DFT results

Task: estimate the DFT-HSE06 result for a near-interfacial Si DB (back bonds to 2 O and 1 Si) in the SiO$_{2}$/Si$_{0.75}$Ge$_{0.25}$(110) structure with Si$_{0.75}$Ge$_{0.25}$ constrained in-plane to the Si lattice (within non-crystalline SiO$_{2}$, 1.4 Å from interface no. 1) (remark: one site in one model; shallow levels aren't counted).
Answer: stable charge with the Fermi level at the VBM of Si0.75Ge0.25 1 e and stable charge with the Fermi level at the CBM of Si0.75Ge0.25 0.00 e

Q: What does HISS give for interstitial hydrogen close to the interface of a HfO$_{2}$/SiO$_{2}$ bilayer on (001)-oriented Si$_{0.75}$Ge$_{0.25}$ biaxially strained to the Si lattice constant (1.6 Å into the amorphous SiO2 from interface 1, the upper (001) face of Si0.75Ge0.25 against SiO2, bonded to 1 O at charge +1, bonded to 1 Si at charge -1) (remark: one site in one model; shallow levels aren't counted; a lower state of another sort isn't counted; its depth differs with its charge)?
A: The stable charge with the Fermi level at the VBM of Si0.75Ge0.25 is 1 e and the stable charge with the Fermi level at the CBM of Si0.75Ge0.25 is -1 e.